Simulation summary

Calculations on Fe3Co4Ge (P4/mmm) (at 8 GPa) with DFT (LDA) yield a total magnetic moment per atom of 1.7 μB/atom.